DFT results

Si(SiH3)3-Br + HF2⁻ (Si-Br cleavage in water, cluster model of halogen-etched Si), 3 further explicit waters, etchant at 1 mol/L, associative path
functional: r2SCAN-D4/SMD//B3LYP-D4
remark: this method missed its lab check; the change with temperature is unreliable; rough, as its top isn't a saddle
log10 of the reaction rate per bond in 1/s from the Eyring equation at 80 °C with 1 M etchant: 5.1